AuRe₈Te₈Se₈Cl₃₁ (P1) was studied in HSE06+D3, where its net magnetization equals 0.00 μB per atom.
The helium interstitial in ZrPtGe (Pnma) was studied in DFT-r2SCAN, where its change in the cell's net magnetic moment due to a single helium interstitial equals 0.00 μ_B.
The (11-20) surface of Na4Ag4GaAl7O16 (P3m1) was studied in DFT-r2SCAN, where its E_surf equals 1.24 J/m².
Within DFT-r2SCAN, Ti2Ru2Pt2Al (I4/mmm) is found to have a net magnetization of 0.00 μB per atom.
Within DFT-r2SCAN, RbNaLiTlF₆ (P2₁) is found to have a density of 4.68 g/cc, a formation energy ΔE_cp relative to the most competing phases of 66 meV atom⁻¹ and a cohesive energy (E_coh) of 3.69 eV/atom.
Within r2SCAN+rVV10, TlScO₂ (R3̄m) is found to have a B_0 of 117 GPa.
A neutral missing oxygen atom in LuBiO₂ (R3̄m) (O-rich) was studied in DFT-r2SCAN, where its formation enthalpy equals 4.46 eV.
Be₂PoTe (P3m1) was studied in r2SCAN+rVV10, where its V/N equals 23.7 Å³/atom.